Relaxed structures from a DFT study of Ta(NMe2)5 adsorbed on bare Pt(111)

They can include metastable forms and reference structures, such as a clean host or a free molecule. Learned potentials proposed many of the starting structures, and made any amorphous part.

A slab (C10H30N5Pt64Ta), relaxed in r2SCAN+rVV10 with the first 32 atoms held:
110
Lattice="11.1024 0 0 -5.5512 9.615 0 0 0 31" pbc="T T F"
Pt 0 1.603 5
Pt 2.776 1.603 5
Pt 5.551 1.603 5
Pt 8.327 1.603 5
Pt -1.388 4.006 5
Pt 1.388 4.006 5
Pt 4.163 4.006 5
Pt 6.939 4.006 5
Pt -2.776 6.41 5
Pt 0 6.41 5
Pt 2.776 6.41 5
Pt 5.551 6.41 5
Pt -4.163 8.814 5
Pt -1.388 8.814 5
Pt 1.388 8.814 5
Pt 4.163 8.814 5
Pt 1.388 0.801 7.266
Pt 4.163 0.801 7.266
Pt 6.939 0.801 7.266
Pt 9.715 0.801 7.266
Pt 0 3.205 7.266
Pt 2.776 3.205 7.266
Pt 5.551 3.205 7.266
Pt 8.327 3.205 7.266
Pt -1.388 5.609 7.266
Pt 1.388 5.609 7.266
Pt 4.163 5.609 7.266
Pt 6.939 5.609 7.266
Pt -2.776 8.012 7.266
Pt 0 8.012 7.266
Pt 2.776 8.012 7.266
Pt 5.551 8.012 7.266
Pt 11.089 0.021 9.467
Pt -1.386 2.415 9.476
Pt 1.4 2.416 9.48
Pt 6.908 2.365 9.534
Pt -2.766 4.793 9.472
Pt 2.78 4.81 9.489
Pt 5.554 4.793 9.489
Pt -4.154 7.208 9.47
Pt 4.153 7.214 9.471
Pt -2.74 9.6 9.526
Pt 2.715 9.595 9.509
Pt 4.195 2.37 9.568
Pt 0.011 4.87 9.556
Pt -1.343 7.235 9.607
Pt 1.356 7.246 9.592
Pt -0.043 9.607 9.742
Pt 8.397 1.611 11.724
Pt -2.782 6.368 11.697
Pt 5.548 6.407 11.746
Pt -4.201 8.841 11.688
Pt 4.176 8.824 11.726
Pt 0.016 1.633 11.783
Pt 2.753 1.644 11.773
Pt -1.366 4.015 11.783
Pt 1.404 4.015 11.776
Pt 4.174 4.014 11.769
Pt 6.958 4.012 11.76
Pt 2.813 6.43 11.751
Pt 5.641 1.616 12.085
Pt 0.036 6.441 12.092
Pt 1.441 8.832 12.051
Pt -1.435 8.859 12.125
H -2.93 6.707 13.828
H 3.369 9.266 13.838
H -4.053 8.052 13.973
H 2.061 0.559 14.123
H 8.056 1.366 14.093
H 2.415 6.427 14.131
N 5.935 1.592 14.171
H 7.493 3.038 14.209
H 1.62 4.843 14.211
N 0.279 6.482 14.228
N -2.034 8.635 14.157
H 4.083 2.666 14.328
C -3.105 7.649 14.359
Ta 0.222 8.753 14.42
C 7.302 2.01 14.541
H 5.522 3.63 14.548
H -0.552 4.561 14.507
C 1.584 5.877 14.577
C 2.93 0.251 14.719
H 3.646 1.051 14.734
H -1.71 5.867 14.707
C 5.08 2.651 14.763
H 3.934 7.882 14.772
C 3.374 8.826 14.836
C -0.687 5.58 14.886
H -3.247 7.446 15.427
N 2.029 8.61 15.352
H 3.932 9.497 15.506
H 7.42 1.976 15.632
H 2.602 0.059 15.745
H 1.693 5.862 15.666
H 5.015 2.524 15.849
H -0.493 5.577 15.967
N -0.389 9.037 16.365
H -1.715 7.401 16.462
H 2.985 7.29 16.68
C 2.237 8.09 16.704
H 6.497 0.97 16.873
H 1.325 7.695 17.141
C -1.326 8.2 17.082
C 5.672 0.404 17.297
H 2.639 8.872 17.359
H -2.17 8.771 17.499
H 4.876 1.108 17.581
H -0.822 7.727 17.94
H 0.47 9.55 18.228

A slab (C10H30N5Pt64Ta), relaxed in r2SCAN+rVV10 with the first 32 atoms held:
110
Lattice="11.1024 0 0 -5.5512 9.615 0 0 0 31" pbc="T T F"
Pt 0 1.603 5
Pt 2.776 1.603 5
Pt 5.551 1.603 5
Pt 8.327 1.603 5
Pt -1.388 4.006 5
Pt 1.388 4.006 5
Pt 4.163 4.006 5
Pt 6.939 4.006 5
Pt -2.776 6.41 5
Pt 0 6.41 5
Pt 2.776 6.41 5
Pt 5.551 6.41 5
Pt -4.163 8.814 5
Pt -1.388 8.814 5
Pt 1.388 8.814 5
Pt 4.163 8.814 5
Pt 1.388 0.801 7.266
Pt 4.163 0.801 7.266
Pt 6.939 0.801 7.266
Pt 9.715 0.801 7.266
Pt 0 3.205 7.266
Pt 2.776 3.205 7.266
Pt 5.551 3.205 7.266
Pt 8.327 3.205 7.266
Pt -1.388 5.609 7.266
Pt 1.388 5.609 7.266
Pt 4.163 5.609 7.266
Pt 6.939 5.609 7.266
Pt -2.776 8.012 7.266
Pt 0 8.012 7.266
Pt 2.776 8.012 7.266
Pt 5.551 8.012 7.266
Pt 8.335 0.015 9.469
Pt -1.392 2.426 9.487
Pt 1.392 2.4 9.491
Pt 4.156 2.399 9.492
Pt 6.938 2.419 9.485
Pt -0.003 4.818 9.497
Pt 2.775 4.81 9.496
Pt 5.55 4.824 9.487
Pt -2.776 4.874 9.528
Pt 1.371 7.208 9.498
Pt 4.173 7.217 9.498
Pt -5.506 9.596 9.53
Pt -0.045 9.6 9.522
Pt -4.13 7.229 9.622
Pt -1.411 7.221 9.601
Pt -2.777 9.571 9.671
Pt -0.021 1.647 11.744
Pt 6.953 4.039 11.738
Pt 1.425 8.841 11.71
Pt 2.77 1.647 11.778
Pt 5.553 1.63 11.755
Pt 8.323 1.632 11.78
Pt -1.399 4.035 11.774
Pt 1.385 4.029 11.783
Pt 4.163 4.025 11.777
Pt -0.003 6.403 11.811
Pt 2.771 6.414 11.772
Pt 5.562 6.41 11.774
Pt 4.138 8.834 11.759
Pt -1.364 8.812 12.026
Pt -4.238 8.85 12.093
Pt -2.747 6.437 12.183
H 7.394 4.238 13.841
H 4.662 1.226 14.147
H 0.748 7.683 14.055
N -1.098 8.744 14.102
N -4.544 8.916 14.121
H 0.909 9.441 14.139
H -0.373 0.921 14.203
H 4.514 8.308 14.22
H 1.333 1.397 14.28
H 5.714 6.99 14.267
H -0.289 3.382 14.365
H 1.346 5.264 14.403
H 3.025 0.632 14.491
H 5.831 4.785 14.479
C 0.316 8.584 14.492
C 4.078 0.441 14.648
C 0.623 0.629 14.588
C 5.519 8.013 14.588
Ta -2.011 6.705 14.722
H -1.98 3.679 14.75
C 6.867 4.541 14.756
C -0.965 3.892 15.065
N -0.666 5.321 15.062
C 0.765 5.482 15.312
H 6.84 3.666 15.421
N 7.529 5.652 15.421
H 0.381 8.551 15.589
H 4.316 0.475 15.713
H 0.552 0.624 15.687
H 1.013 6.48 15.662
H 5.493 8.046 15.688
H -0.804 3.479 16.071
H 1.068 4.77 16.089
H -3.269 9.144 16.256
H 5.774 5.833 16.571
N -1.916 7.566 16.556
C 6.863 5.787 16.709
C -2.682 8.695 17.051
H 7.176 6.671 17.245
H 7.068 4.906 17.332
H -0.68 6.059 17.373
H -2.033 9.46 17.5
C -1.236 6.94 17.681
H -3.37 8.378 17.85
H -0.544 7.65 18.155
H -1.957 6.635 18.453

A slab (C10H30N5Pt64Ta), relaxed in r2SCAN+rVV10 with the first 32 atoms held:
110
Lattice="11.1024 0 0 -5.5512 9.615 0 0 0 31" pbc="T T F"
Pt 0 1.603 5
Pt 2.776 1.603 5
Pt 5.551 1.603 5
Pt 8.327 1.603 5
Pt -1.388 4.006 5
Pt 1.388 4.006 5
Pt 4.163 4.006 5
Pt 6.939 4.006 5
Pt -2.776 6.41 5
Pt 0 6.41 5
Pt 2.776 6.41 5
Pt 5.551 6.41 5
Pt -4.163 8.814 5
Pt -1.388 8.814 5
Pt 1.388 8.814 5
Pt 4.163 8.814 5
Pt 1.388 0.801 7.266
Pt 4.163 0.801 7.266
Pt 6.939 0.801 7.266
Pt 9.715 0.801 7.266
Pt 0 3.205 7.266
Pt 2.776 3.205 7.266
Pt 5.551 3.205 7.266
Pt 8.327 3.205 7.266
Pt -1.388 5.609 7.266
Pt 1.388 5.609 7.266
Pt 4.163 5.609 7.266
Pt 6.939 5.609 7.266
Pt -2.776 8.012 7.266
Pt 0 8.012 7.266
Pt 2.776 8.012 7.266
Pt 5.551 8.012 7.266
Pt 2.774 0.002 9.51
Pt 5.554 0 9.501
Pt 8.33 0.003 9.514
Pt -1.388 2.403 9.508
Pt 1.388 2.4 9.504
Pt 4.162 2.402 9.507
Pt 6.943 2.405 9.51
Pt -2.779 4.814 9.516
Pt 0 4.806 9.511
Pt 2.779 4.814 9.514
Pt 5.553 4.807 9.516
Pt -4.16 7.211 9.516
Pt -1.391 7.21 9.513
Pt 1.392 7.21 9.514
Pt 4.159 7.212 9.518
Pt 5.549 9.61 9.504
Pt 0 1.6 11.792
Pt 2.778 1.605 11.801
Pt 5.553 1.607 11.792
Pt 8.327 1.604 11.806
Pt -1.387 3.996 11.788
Pt 1.386 3.993 11.78
Pt 4.17 3.996 11.793
Pt 6.934 3.994 11.806
Pt -2.778 6.403 11.818
Pt 0.001 6.409 11.793
Pt 2.78 6.419 11.82
Pt 5.553 6.409 11.793
Pt -4.167 8.826 11.793
Pt -1.386 8.827 11.779
Pt 1.39 8.824 11.786
Pt 4.172 8.827 11.805
H -2.727 6.373 13.739
H 2.726 6.458 13.731
H 0.728 3.241 14.389
H -0.849 4.034 14.391
H 0.865 8.809 14.383
H -0.71 9.605 14.379
H 2.139 4.986 14.569
H -2.132 7.849 14.563
C 2.632 5.932 14.771
C -2.626 6.905 14.773
C -0.112 3.55 15.037
H 3.685 5.779 15.045
C 0.129 9.294 15.028
H 8.105 4.354 15.088
H -3.676 7.064 15.054
H 3.01 8.484 15.077
H 6.122 0.603 15.43
H -0.552 2.625 15.439
N -1.915 6.078 15.671
N 1.925 6.764 15.666
C -2.715 4.905 15.999
C 2.728 7.936 15.989
N 0.332 4.439 16.087
N -0.319 8.407 16.077
H 2.227 3.495 16.219
H -2.212 9.357 16.204
Ta 0.003 6.423 16.361
H 7.456 5.212 16.493
H 3.658 7.629 16.484
H 2.186 8.615 16.644
H -2.172 4.229 16.655
C -1.373 9.054 16.847
C 1.386 3.794 16.86
H 4.561 0.35 17.327
H 1.004 2.881 17.338
H 1.769 4.458 17.636
H -1.761 8.391 17.622
N 0.005 6.428 18.337
H -0.87 4.529 18.538
H 0.88 8.329 18.528
C -0.525 5.355 19.158
C 0.528 7.509 19.152
H 0.244 4.971 19.844
H -1.367 5.709 19.768
H 1.364 7.16 19.773
H -0.246 7.899 19.828

A slab (C10H30N5Pt64Ta), relaxed in r2SCAN+rVV10 with the first 32 atoms held:
110
Lattice="11.1024 0 0 -5.5512 9.615 0 0 0 31" pbc="T T F"
Pt 0 1.603 5
Pt 2.776 1.603 5
Pt 5.551 1.603 5
Pt 8.327 1.603 5
Pt -1.388 4.006 5
Pt 1.388 4.006 5
Pt 4.163 4.006 5
Pt 6.939 4.006 5
Pt -2.776 6.41 5
Pt 0 6.41 5
Pt 2.776 6.41 5
Pt 5.551 6.41 5
Pt -4.163 8.814 5
Pt -1.388 8.814 5
Pt 1.388 8.814 5
Pt 4.163 8.814 5
Pt 1.388 0.801 7.266
Pt 4.163 0.801 7.266
Pt 6.939 0.801 7.266
Pt 9.715 0.801 7.266
Pt 0 3.205 7.266
Pt 2.776 3.205 7.266
Pt 5.551 3.205 7.266
Pt 8.327 3.205 7.266
Pt -1.388 5.609 7.266
Pt 1.388 5.609 7.266
Pt 4.163 5.609 7.266
Pt 6.939 5.609 7.266
Pt -2.776 8.012 7.266
Pt 0 8.012 7.266
Pt 2.776 8.012 7.266
Pt 5.551 8.012 7.266
Pt -0.006 0.015 9.473
Pt 2.817 0.003 9.534
Pt 1.41 2.395 9.498
Pt 4.202 2.362 9.549
Pt 6.899 2.357 9.541
Pt 9.697 2.399 9.496
Pt 0.004 4.812 9.491
Pt 2.78 4.796 9.489
Pt 5.548 4.796 9.489
Pt 8.328 4.799 9.486
Pt -4.156 7.21 9.484
Pt 1.378 7.244 9.544
Pt 4.164 7.216 9.489
Pt -1.376 7.25 9.547
Pt 2.736 9.606 9.544
Pt 0.01 9.592 9.719
Pt 6.933 3.997 11.739
Pt 2.794 6.393 11.738
Pt -4.189 8.819 11.709
Pt 0.009 1.622 11.777
Pt 2.769 1.65 11.813
Pt 8.338 1.639 11.78
Pt -1.383 4.013 11.785
Pt 1.388 4.011 11.79
Pt 4.173 3.999 11.778
Pt -2.772 6.408 11.753
Pt 0.008 6.381 11.77
Pt 5.558 6.403 11.768
Pt 4.186 8.828 11.755
Pt -1.389 8.858 12.026
Pt 1.443 8.826 12.087
Pt 5.529 1.617 12.186
H 6.546 3.758 13.859
H 2.056 0.381 14.059
H -1.919 6.804 14.129
H -3.692 8.241 14.125
N 1.762 8.718 14.116
N -1.672 8.896 14.104
H 1.408 6.624 14.249
H 3.12 7.08 14.174
H 3.818 9.281 14.2
H 8.2 1.01 14.273
H 1.474 2.768 14.431
H 3.124 4.639 14.38
H 8.101 3.199 14.498
H -0.274 7.365 14.486
C -3.083 9.083 14.49
C 2.127 7.38 14.565
C -1.323 7.574 14.64
C 2.823 9.595 14.583
Ta 4.824 1.301 14.73
H 4.819 4.323 14.729
C 7.066 3.447 14.774
N 3.491 2.697 15.071
C 3.808 4.121 15.066
C 2.061 2.554 15.338
N 6.397 2.335 15.431
H 7.096 4.317 15.446
H -3.153 9.106 15.586
H 1.806 1.563 15.701
H 2.202 7.369 15.664
H -1.567 7.534 15.704
H 2.861 9.549 15.682
H 1.772 3.279 16.108
H 3.674 4.538 16.075
H 0.476 8.447 16.263
N 4.713 0.443 16.565
H 8.153 2.142 16.576
C 7.065 2.182 16.716
C -0.1 8.909 17.058
H 6.757 1.286 17.237
H 3.526 1.985 17.387
H 6.856 3.051 17.354
H -0.767 8.16 17.506
C 4.057 1.088 17.692
H 0.596 9.209 17.857
H 3.346 0.398 18.17
H 4.791 1.371 18.462

A slab (C10H30N5Pt64Ta), relaxed in r2SCAN+rVV10 with the first 32 atoms held:
110
Lattice="11.1024 0 0 -5.5512 9.615 0 0 0 31" pbc="T T F"
Pt 0 1.603 5
Pt 2.776 1.603 5
Pt 5.551 1.603 5
Pt 8.327 1.603 5
Pt -1.388 4.006 5
Pt 1.388 4.006 5
Pt 4.163 4.006 5
Pt 6.939 4.006 5
Pt -2.776 6.41 5
Pt 0 6.41 5
Pt 2.776 6.41 5
Pt 5.551 6.41 5
Pt -4.163 8.814 5
Pt -1.388 8.814 5
Pt 1.388 8.814 5
Pt 4.163 8.814 5
Pt 1.388 0.801 7.266
Pt 4.163 0.801 7.266
Pt 6.939 0.801 7.266
Pt 9.715 0.801 7.266
Pt 0 3.205 7.266
Pt 2.776 3.205 7.266
Pt 5.551 3.205 7.266
Pt 8.327 3.205 7.266
Pt -1.388 5.609 7.266
Pt 1.388 5.609 7.266
Pt 4.163 5.609 7.266
Pt 6.939 5.609 7.266
Pt -2.776 8.012 7.266
Pt 0 8.012 7.266
Pt 2.776 8.012 7.266
Pt 5.551 8.012 7.266
Pt 2.783 -0.001 9.492
Pt 8.318 0.033 9.544
Pt 1.396 2.415 9.475
Pt 4.207 2.393 9.54
Pt 9.679 2.401 9.534
Pt -0.017 4.801 9.497
Pt 2.794 4.801 9.492
Pt 5.594 4.763 9.538
Pt 8.291 4.766 9.545
Pt -1.387 7.202 9.493
Pt 1.385 7.214 9.491
Pt 4.166 7.198 9.486
Pt 6.945 7.197 9.491
Pt 5.551 9.611 9.484
Pt 5.563 0.034 9.553
Pt 6.939 2.381 9.708
Pt 0.032 1.601 11.715
Pt 2.768 1.605 11.748
Pt 4.173 8.798 11.744
Pt 1.388 4.02 11.777
Pt 4.153 4.042 11.77
Pt -1.371 4.051 11.792
Pt -2.777 6.396 11.772
Pt 0.003 6.411 11.798
Pt 2.775 6.411 11.782
Pt 5.568 6.396 11.754
Pt -4.156 8.799 11.77
Pt -1.391 8.802 11.758
Pt 1.384 8.773 11.772
Pt 8.339 1.629 12.021
Pt 5.536 1.629 12.084
Pt 6.946 4.015 12.175
H 5.551 5.935 13.915
H -0.378 1.27 14.032
N 8.625 1.591 14.096
H 3.144 1.812 14.096
H -0.859 2.973 14.113
H 3.725 9.197 14.084
H -1.431 9.442 14.137
N 5.266 1.615 14.158
H 4.033 3.348 14.195
H 7.391 6.393 14.385
H 0.29 9.178 14.376
H 1.997 9.396 14.362
C -1.107 1.977 14.47
C 4.032 2.313 14.532
H -2.001 6.773 14.466
C 5.028 0.24 14.617
C 8.517 0.211 14.583
Ta 7.291 3.432 14.739
H 4.032 5.442 14.658
H -0.37 4.996 14.897
C 5.092 5.648 14.869
C -2.816 6.244 14.98
N -2.464 4.835 15.126
N 5.753 4.503 15.474
H 5.14 6.515 15.542
H -1.01 1.919 15.562
H 3.921 2.283 15.624
H 4.845 0.236 15.699
H 8.717 0.181 15.657
C -1.115 4.785 15.678
H -2.961 6.705 15.968
H -0.892 3.828 16.136
H 6.738 0.669 16.284
H -1.014 5.559 16.449
N 7.505 2.604 16.588
H 4.014 4.328 16.647
C 5.104 4.298 16.763
C 7.048 1.324 17.086
H 5.374 3.346 17.206
H 8.151 4.423 17.454
H 5.373 5.104 17.46
H 7.834 0.819 17.667
C 7.959 3.39 17.729
H 6.192 1.455 17.769
H 8.874 2.957 18.158
H 7.203 3.384 18.526

A slab (C10H30N5Pt64Ta), relaxed in rev-vdW-DF2 with the first 32 atoms held:
110
Lattice="11.1835 0 0 -5.5917 9.6852 0 0 0 31.2263" pbc="T T F"
Pt 0 1.615 5.037
Pt 2.796 1.615 5.037
Pt 5.591 1.615 5.037
Pt 8.388 1.615 5.037
Pt -1.398 4.035 5.037
Pt 1.398 4.035 5.037
Pt 4.193 4.035 5.037
Pt 6.99 4.035 5.037
Pt -2.796 6.457 5.037
Pt 0 6.457 5.037
Pt 2.796 6.457 5.037
Pt 5.592 6.457 5.037
Pt -4.193 8.878 5.037
Pt -1.398 8.878 5.037
Pt 1.398 8.878 5.037
Pt 4.193 8.878 5.037
Pt 1.398 0.807 7.319
Pt 4.193 0.807 7.319
Pt 6.99 0.807 7.319
Pt 9.786 0.807 7.319
Pt 0 3.228 7.319
Pt 2.796 3.228 7.319
Pt 5.592 3.228 7.319
Pt 8.388 3.228 7.319
Pt -1.398 5.65 7.319
Pt 1.398 5.65 7.319
Pt 4.193 5.65 7.319
Pt 6.99 5.65 7.319
Pt -2.796 8.07 7.319
Pt 0 8.07 7.319
Pt 2.796 8.07 7.319
Pt 5.592 8.07 7.319
Pt -0.012 0.019 9.536
Pt -1.395 2.431 9.547
Pt -2.786 4.826 9.54
Pt -4.185 7.26 9.539
Pt 4.184 7.266 9.539
Pt 1.408 2.431 9.55
Pt 4.224 2.387 9.631
Pt 6.959 2.382 9.6
Pt 2.797 4.844 9.557
Pt 5.595 4.828 9.557
Pt 0.009 4.903 9.626
Pt -2.76 9.669 9.597
Pt 2.738 9.665 9.576
Pt -1.354 7.288 9.675
Pt 1.366 7.296 9.657
Pt -0.041 9.676 9.805
Pt 8.451 1.616 11.806
Pt 4.203 4.04 11.846
Pt 7.005 4.035 11.84
Pt -2.803 6.407 11.776
Pt 5.588 6.45 11.829
Pt 2.834 6.474 11.829
Pt -4.233 8.899 11.774
Pt 4.205 8.885 11.807
Pt 0.014 1.637 11.865
Pt 2.774 1.647 11.853
Pt -1.377 4.037 11.865
Pt 1.412 4.039 11.858
Pt 1.443 8.894 12.128
Pt 5.669 1.619 12.158
Pt 0.04 6.481 12.178
Pt -1.448 8.909 12.221
H -2.873 6.701 13.913
H 3.345 9.378 13.932
H -4.059 8.01 14.074
H 2.05 0.501 14.218
H 8.071 1.439 14.191
H 2.452 6.535 14.21
N 5.935 1.598 14.269
H 7.451 3.101 14.326
H 1.691 4.921 14.306
N 0.307 6.539 14.338
N -2.053 8.666 14.278
H 4.035 2.607 14.402
C -3.091 7.635 14.461
Ta 0.205 8.825 14.529
H 5.446 3.635 14.629
H -0.468 4.586 14.648
C 7.291 2.056 14.651
C 1.634 5.963 14.672
C 2.901 0.189 14.85
C 5.035 2.634 14.848
H -1.673 5.868 14.837
H 3.605 1.007 14.929
H 3.963 8.03 14.911
C 3.365 8.962 14.949
C -0.633 5.614 15.015
H -3.232 7.405 15.532
N 2.024 8.71 15.469
H 3.904 9.675 15.606
H 7.409 2.016 15.75
H 1.76 5.951 15.769
H 4.966 2.514 15.944
H -3.072 9.643 15.859
H -0.434 5.631 16.103
N -0.406 9.105 16.489
H -1.728 7.452 16.601
H 3.009 7.397 16.802
C 2.244 8.194 16.825
H 6.521 0.986 16.991
C -1.341 8.266 17.215
H 1.333 7.785 17.27
C 5.689 0.418 17.416
H 2.644 8.988 17.483
H -2.194 8.841 17.632
H 4.882 1.127 17.689
H -0.828 7.802 18.085
H 0.442 9.643 18.363

A slab (C10H30N5Pt64Ta), relaxed in vdW-DF2 with the first 32 atoms held:
110
Lattice="11.6431 0 0 -5.8215 10.0832 0 0 0 32.5097" pbc="T T F"
Pt 0 1.681 5.243
Pt 2.911 1.681 5.243
Pt 5.821 1.681 5.243
Pt 8.732 1.681 5.243
Pt -1.456 4.201 5.243
Pt 1.456 4.201 5.243
Pt 4.366 4.201 5.243
Pt 7.277 4.201 5.243
Pt -2.911 6.722 5.243
Pt 0 6.722 5.243
Pt 2.911 6.722 5.243
Pt 5.821 6.722 5.243
Pt -4.366 9.243 5.243
Pt -1.456 9.243 5.243
Pt 1.456 9.243 5.243
Pt 4.366 9.243 5.243
Pt 1.456 0.84 7.62
Pt 4.366 0.84 7.62
Pt 7.277 0.84 7.62
Pt 10.188 0.84 7.62
Pt 0 3.361 7.62
Pt 2.911 3.361 7.62
Pt 5.821 3.361 7.62
Pt 8.732 3.361 7.62
Pt -1.456 5.882 7.62
Pt 1.456 5.882 7.62
Pt 4.366 5.882 7.62
Pt 7.277 5.882 7.62
Pt -2.911 8.402 7.62
Pt 0 8.402 7.62
Pt 2.911 8.402 7.62
Pt 5.821 8.402 7.62
Pt 1.478 2.515 9.941
Pt -2.877 5.037 9.911
Pt 5.85 5.029 9.928
Pt 2.925 5.061 9.923
Pt -4.322 7.58 9.933
Pt 4.35 7.586 9.943
Pt -5.813 10.079 9.944
Pt 7.24 2.432 10.03
Pt 4.414 2.463 10.001
Pt 10.172 2.497 9.956
Pt 0.022 5.112 9.957
Pt -1.374 7.643 10.006
Pt 1.424 7.648 10.038
Pt -2.818 10.077 9.994
Pt 2.805 10.069 10.025
Pt 5.773 0.024 10.541
Pt -1.368 4.213 12.319
Pt 1.505 4.196 12.307
Pt 4.399 4.23 12.259
Pt 7.391 4.234 12.267
Pt -2.805 6.726 12.25
Pt 2.969 6.708 12.338
Pt 5.886 6.76 12.287
Pt -4.255 9.256 12.302
Pt 4.388 9.264 12.313
Pt 0.063 1.67 12.354
Pt 2.938 1.681 12.358
Pt 8.836 1.65 12.397
Pt 0.108 6.702 12.544
Pt 5.939 1.835 12.871
Pt -1.25 9.215 12.937
Pt 1.581 9.124 13.008
N 5.985 2.415 14.873
H 7.469 3.967 14.92
H 1.06 5.022 14.861
H -2.398 6.852 14.929
H -3.614 8.15 14.88
H 3.82 8.926 14.854
H 2.896 0.419 15.028
H 4.954 4.3 14.957
H 8.089 2.31 15.092
H 3.916 2.86 15.053
H 4.617 7.367 15.072
N -1.586 8.829 15.088
H -0.609 4.558 15.214
C 7.259 2.967 15.35
C 4.883 3.266 15.345
C -2.669 7.827 15.33
Ta 0.748 8.106 15.371
C 3.947 8.096 15.546
C 3.73 0.044 15.631
H 4.533 0.769 15.642
C 0.297 5.01 15.637
N 2.652 7.458 15.883
N 0.016 6.375 16.135
H 8.546 0.195 16.274
H 7.211 3.082 16.443
H 4.926 3.321 16.444
H -2.834 7.737 16.412
H 0.646 4.371 16.46
H 3.603 5.651 16.486
H 4.444 8.469 16.453
H -2.474 9.98 16.648
C 2.952 6.429 16.906
N 0.819 9.509 16.853
C 7.92 0.106 17.157
H -1.681 5.693 17.221
H 2.051 5.963 17.288
C -0.766 6.276 17.384
H 7.718 1.119 17.521
H 3.49 6.879 17.753
H -1.046 7.253 17.767
H -1.042 9.215 17.85
H 2.656 9.653 17.937
H 5.443 0.762 18.003
C -0.122 9.779 17.952
H -0.177 5.763 18.157
H 0.338 9.5 18.911
